Computed values

Within r2SCAN+rVV10, a 2-atom W nanocluster on Ru(0001) with O occupying 25% of the hcp hollows in a (2×2) superstructure (lowest form found, including any reaction with the surface) (remark: this method missed its lab check; it reacts with the surface, and a lower structure may well be missing; the slab's magnetism may be an artefact) is found to have a binding energy per atom against isolated adatoms (positive if bound) of 0.92 eV, an energy per atom relative to the bulk metal of -0.18 eV and a binding energy per atom against free atoms (positive if bound) of 8.53 eV. a 3-atom Au cluster on Si(100)-(2×1):H with one H on each dimer atom (lowest form found, including any reaction with the surface) was studied in GGA-PBEsol (remark: the same calculation in r2SCAN+rVV10 missed its lab check; it reacts with the surface, and a lower structure may well be missing), where its binding energy per atom against isolated adatoms (positive if bound) equals 0.61 eV, its energy per atom relative to the bulk metal equals 0.82 eV and its binding energy per atom against free atoms (positive if bound) equals 2.91 eV. Within GGA-PBEsol, Rh_5 cluster supported on a MoS₂ monolayer (lowest form found, unreacted with the surface) (remark: the same calculation in r2SCAN+rVV10 missed its lab check) is found to have a binding energy per atom against isolated adatoms (positive if bound) of 0.75 eV, an energy to detach one atom as an isolated adatom of 1.04 eV, an energy per atom relative to the bulk metal of 2.07 eV and a binding energy per atom against free atoms (positive if bound) of 4.60 eV. Within RPBE, Pt_5 on clean Ta-terminated θ-TaN(0001) (lowest form found, unreacted with the surface) (remark: the same calculation in r2SCAN+rVV10 missed its lab check) is found to have a binding energy per atom against isolated adatoms (positive if bound) of -0.12 eV, an energy to detach one atom as an isolated adatom of -0.14 eV, an energy per atom relative to the bulk metal of -1.55 eV, a binding energy per atom against free atoms (positive if bound) of 6.37 eV and an energy to split into adsorbed clusters of 3 and 2 atoms of -0.03 eV. cluster of 2 Ni atoms on Rh(111) (lowest form found, unreacted with the surface) was studied in r2SCAN+rVV10 (remark: this method missed its lab check; the slab's magnetism may be an artefact), where its binding energy per atom against isolated adatoms (positive if bound) equals 0.14 eV, its energy to detach one atom as an isolated adatom equals 0.28 eV, its energy per atom relative to the bulk metal equals 0.93 eV and its binding energy per atom against free atoms (positive if bound) equals 3.92 eV. Co_5/Gr (lowest form found, unreacted with the surface) was studied in rev-vdW-DF2 (remark: the same calculation in r2SCAN+rVV10 missed its lab check), where its binding energy per atom against isolated adatoms (positive if bound) equals 1.55 eV, its energy to detach one atom as an isolated adatom equals 1.87 eV, its energy per atom relative to the bulk metal equals 2.46 eV, its binding energy per atom against free atoms (positive if bound) equals 2.71 eV and its energy to split into adsorbed clusters of 3 and 2 atoms equals 2.26 eV. a 4-atom Pd cluster on bare α-Al2O3(0001) (lowest form found, unreacted with the surface) was studied in HSE06+D3(BJ)//r2SCAN+rVV10 (remark: the same calculation in r2SCAN+rVV10 missed its lab check; the flat form isn't level), where its binding energy per atom against isolated adatoms (positive if bound) equals 0.65 eV, its binding energy per atom against free atoms (positive if bound) equals 2.20 eV and its energy to split into adsorbed clusters of 2 and 2 atoms equals 1.84 eV. Within r2SCAN+rVV10, Ni_3 adsorbed on F-covered α-cristobalite SiO₂(101) (4.9 F/nm²) (lowest form found, unreacted with the surface) (remark: this method missed its lab check; an atom lies within the surface; includes the cost of raising sunken adatoms to the surface; rests on an intact structure that is metastable against reacting with the surface) is found to have a binding energy per atom against isolated adatoms (positive if bound) of 1.20 eV and an energy to detach one atom as an isolated adatom of 2.16 eV. Within r2SCAN+rVV10, cluster of 2 Mo atoms on Ti(0001) (lowest form found, unreacted with the surface) (remark: this method missed its lab check; the slab's magnetism may be an artefact) is found to have a binding energy per atom against isolated adatoms (positive if bound) of 0.44 eV, an energy to detach one atom as an isolated adatom of 0.88 eV, an energy per atom relative to the bulk metal of 1.50 eV and a binding energy per atom against free atoms (positive if bound) of 4.49 eV. cluster of 5 Rh atoms on Ta(110) (lowest form found, unreacted with the surface) was studied in RPBE (remark: the same calculation in r2SCAN+rVV10 missed its lab check), where its binding energy per atom against isolated adatoms (positive if bound) equals -0.09 eV, its energy to detach one atom as an isolated adatom equals -0.10 eV, its energy per atom relative to the bulk metal equals -1.08 eV, its binding energy per atom against free atoms (positive if bound) equals 6.07 eV and its energy to split into adsorbed clusters of 3 and 2 atoms equals 0.03 eV. Sb_3 cluster supported on a WS₂ monolayer (lowest form found, unreacted with the surface) was studied in rev-vdW-DF2 (remark: the same calculation in r2SCAN+rVV10 missed its lab check; a much lower form may have been missed), where its binding energy per atom against isolated adatoms (positive if bound) equals 1.81 eV, its energy to detach one atom as an isolated adatom equals 2.35 eV and its binding energy per atom against free atoms (positive if bound) equals 2.10 eV. Within GGA-PBEsol, Mo_3 cluster supported on a WSe₂ monolayer (lowest form found, unreacted with the surface) (remark: the same calculation in r2SCAN+rVV10 missed its lab check) is found to have a binding energy per atom against isolated adatoms (positive if bound) of 2.38 eV, an energy per atom relative to the bulk metal of 3.79 eV and a binding energy per atom against free atoms (positive if bound) of 3.33 eV. cluster of 3 Ru atoms on Mo(110) (lowest form found, unreacted with the surface) was studied in GGA-PBEsol (remark: the same calculation in r2SCAN+rVV10 missed its lab check), where its binding energy per atom against isolated adatoms (positive if bound) equals 0.09 eV, its energy to detach one atom as an isolated adatom equals 0.24 eV, its energy per atom relative to the bulk metal equals 0.48 eV and its binding energy per atom against free atoms (positive if bound) equals 7.29 eV. Within rev-vdW-DF2, a 2-atom Ru cluster on the bare, p(2×2)-reconstructed Ge(100) surface with buckled dimers (lowest form found, including any reaction with the surface) (remark: the same calculation in r2SCAN+rVV10 missed its lab check; an atom lies within the surface; includes the cost of raising sunken adatoms to the surface; it reacts with the surface, and a lower structure may well be missing) is found to have a binding energy per atom against isolated adatoms (positive if bound) of 0.93 eV. Rh_3 cluster on the clean m-HfO₂(1̄11) surface (lowest form found, unreacted with the surface) was studied in rev-vdW-DF2 (remark: the same calculation in r2SCAN+rVV10 missed its lab check; rests on an intact structure that is metastable against reacting with the surface), where its binding energy per atom against isolated adatoms (positive if bound) equals 0.79 eV and its energy to detach one atom as an isolated adatom equals 0.90 eV. Within r2SCAN+rVV10, a 2-atom Pd cluster on TiN(111), with a full layer of NH in the places of the next N (lowest form found, unreacted with the surface) (remark: this method missed its lab check; an idealized termination; the flat form isn't level) is found to have a binding energy per atom against isolated adatoms (positive if bound) of 0.27 eV, an energy to detach one atom as an isolated adatom of 0.53 eV and a binding energy per atom against free atoms (positive if bound) of 1.77 eV. a 5-atom Ti cluster on W(110) (lowest form found, unreacted with the surface) was studied in RPBE (remark: the same calculation in r2SCAN+rVV10 missed its lab check), where its binding energy per atom against isolated adatoms (positive if bound) equals 0.26 eV, its energy to detach one atom as an isolated adatom equals 0.31 eV, its energy per atom relative to the bulk metal equals -0.37 eV, its binding energy per atom against free atoms (positive if bound) equals 5.18 eV and its energy to split into adsorbed clusters of 3 and 2 atoms equals 0.54 eV. Within GGA-PBEsol, cluster of 4 W atoms on Al(111) (lowest form found, unreacted with the surface) (remark: the same calculation in r2SCAN+rVV10 missed its lab check; rests on an intact structure that is metastable against reacting with the surface) is found to have a binding energy per atom against isolated adatoms (positive if bound) of 1.94 eV, an energy to detach one atom as an isolated adatom of 2.39 eV, an energy per atom relative to the bulk metal of 2.54 eV and a binding energy per atom against free atoms (positive if bound) of 6.60 eV. a 4-atom Ru cluster on bare β-Mo2N(001) (lowest form found, unreacted with the surface) was studied in GGA-PBEsol (remark: the same calculation in r2SCAN+rVV10 missed its lab check; rests on an intact structure that is metastable against reacting with the surface), where its binding energy per atom against isolated adatoms (positive if bound) equals 0.34 eV, its energy to detach one atom as an isolated adatom equals 0.64 eV, its energy per atom relative to the bulk metal equals 1.36 eV, its binding energy per atom against free atoms (positive if bound) equals 6.40 eV and its energy to split into adsorbed clusters of 2 and 2 atoms equals 1.33 eV. Ni_2 cluster on the clean MgO(100) surface (lowest form found, unreacted with the surface) was studied in HSE06+D3(BJ)//r2SCAN+rVV10 (remark: the same calculation in r2SCAN+rVV10 missed its lab check; the program warned about an electronic state), where its binding energy per atom against isolated adatoms (positive if bound) equals 0.72 eV and its energy to detach one atom as an isolated adatom equals 1.44 eV. W_4 cluster on the clean AlN(101̄0) surface (lowest form found, unreacted with the surface) was studied in r2SCAN+rVV10 (remark: this method missed its lab check), where its binding energy per atom against isolated adatoms (positive if bound) equals 2.04 eV, its energy to detach one atom as an isolated adatom equals 2.55 eV, its energy per atom relative to the bulk metal equals 3.03 eV, its binding energy per atom against free atoms (positive if bound) equals 5.32 eV and its energy to split into adsorbed clusters of 2 and 2 atoms equals 2.30 eV. Within r2SCAN+rVV10, a supported Ag_6 cluster on bare WC(0001), W-terminated (lowest form found, unreacted with the surface) (remark: this method missed its lab check; a larger cell may hold a lower, longer shape) is found to have a binding energy per atom against isolated adatoms (positive if bound) of 0.06 eV, an energy to detach one atom as an isolated adatom of 0.15 eV, an energy per atom relative to the bulk metal of 0.00 eV, a binding energy per atom against free atoms (positive if bound) of 3.17 eV, an energy to split into adsorbed clusters of 4 and 2 atoms of 0.39 eV and an energy to split into adsorbed clusters of 3 and 3 atoms of 0.42 eV. cluster of 4 Ta atoms on Cu(100) (lowest form found, unreacted with the surface) was studied in RPBE (remark: the same calculation in r2SCAN+rVV10 missed its lab check), where its binding energy per atom against isolated adatoms (positive if bound) equals 1.87 eV, its energy to detach one atom as an isolated adatom equals 2.76 eV, its energy per atom relative to the bulk metal equals 1.79 eV, its binding energy per atom against free atoms (positive if bound) equals 5.69 eV and its energy to split into adsorbed clusters of 2 and 2 atoms equals 3.00 eV. Within r2SCAN+rVV10, a 3-atom Rh cluster on bare GaAs(110) (lowest form found, including any reaction with the surface) (remark: this method missed its lab check; an atom lies within the surface; it reacts with the surface, and a lower structure may well be missing; the program warned about an electronic state) is found to have a binding energy per atom against isolated adatoms (positive if bound) of 0.55 eV, an energy per atom relative to the bulk metal of 0.73 eV and a binding energy per atom against free atoms (positive if bound) of 5.05 eV.